Within DFT (r2SCAN), cubic Ti4CO3 in Pm-3m is found to have a density ρ of 5.33 g cm⁻³, an energy relative to the most stable decomposition products of 176 meV/atom, an atomization energy per atom of 6.56 eV/atom and a DOS at EF of 0.59 per eV per atom.
Within DFT (r2SCAN), the (111) orthorhombic PdAgAu surface in Cmmm is found to have a γ_surf of 1.29 J/m^2.